DFT results

formula	space group	case	expt.	theory	remark	electron band mass [m₀]
Ge3Si7	Imm2	biaxially strained by -1.5% in the (001) plane	-	revTPSS	doubtful: the gap is so narrow that the bands may be inverted	0.24
C2SiZr	R3m	-	-	optB88-vdW	-	0.47
MoO9W2	Cmmm	biaxially strained by +1.2% in the (001) plane	-	DFT (PBE)	doubtful: the gap is so narrow that the bands may be inverted	0.24
HfO6Pb2Ti	P4/mmm	-	-	RPBE	doubtful	0.83
CSi	P-6m2	uniaxial [1-100] strain of +2%, laterally clamped	unstrained CSi (alpha, wurtzite, P63mc): electron mass 0.6 m_e (300 K)	DFT (PBEsol)	-	0.39
LiAgF2	R-3m	-1% uniaxial strain along [1-100]	-	RPBE	-	1.06
InN2Sc	Pmn21	-	-	DFT (LDA)	-	0.34
GeHf2O8Zr	Cmmm	-	-	LAK	-	0.78
MoSe6W2	-	free-standing 2D crystal, at the lattice parameters of W2MoS6	-	GLLB-SC	doubtful	0.52
La5O9Y	P3m1	-	-	DFT (PBE)	doubtful	1.87
MgO4Sn3	Pmm2	-	-	DFT (r2SCAN)	-	0.41
KMgN2Y	P-4m2	at 2 GPa	-	revPBE+SOC	-	0.34
BaAg2ZrTe4	Cmm2	+1% uniaxial strain along [010], other dimensions held	-	AM05	-	0.53
TiSiO4	C2	+2% biaxial strain in the (010) plane, other dimensions held	-	DFT (PBEsol)	doubtful	2.02
MgPbSSe	R3m	-2.4% biaxial strain in the (11-20) plane	-	DFT (LDA)	-	0.26
ScIn2Al3N6	P31m	-	-	DFT (LDA)	-	0.32
Al3LuO6	R3	-	-	DFT (PBE)	-	0.38
Pb3HfZrTiO9	P3m1	-1% biaxial strain in the (0001) plane	-	DFT (r2SCAN)	doubtful	1.41
CdTe3Zn2	P63mc	-	-	DFT (PBE)	-	0.06
AlSb	F-43m	-4.5% biaxial strain in the (001) plane	unstrained AlSb (F-43m): electron mass 0.39 m_e (300 K)	DFT (LDA)	-	0.30
MgSe4Zn3	Pm	-	-	DFT (PBE)	-	0.12
Ge3N2O3	Cmc21	-	-	DFT (PBE)	-	0.17
W2Mo2S7Se	Pm	-2.4% biaxial strain in the (001) plane	-	vdW-DF2	doubtful	0.71
Al2GaN6Sc3	Cm	+2.25% shear, axes [100] and [001]	-	DFT (PBEsol)	-	1.05
BeCd2Se3	P3m1	-	-	DFT (PBEsol)	-	0.10
CaO6Sn2Sr	P4/mmm	-	-	DFT (PBEsol)	-	0.17
corundum-type In2O3	R-3c	+4.5% shear strain between [1-100] and [0001]	unstrained In2O3 (Ia-3): electron mass 0.3 m_e (density-of-states)	r2SCAN+D3(BJ)	-	0.19
AlBa2O6Ta	P4/mmm	biaxially strained by +2% in the (001) plane	-	RPBE	doubtful	0.45
Ge3N8Si3	R3	uniaxial [0001] strain of +1.5%, laterally clamped	-	DFT (PBEsol)	-	0.34
GeN2OSi	Cm	-	-	DFT (PBEsol)	-	0.45
AlInO3	R3m	biaxially strained by -1% in the (11-20) plane	-	r2SCAN+rVV10	-	0.29
C4Ge3Ti	P3m1	-	-	DFT (PBE)	-	0.47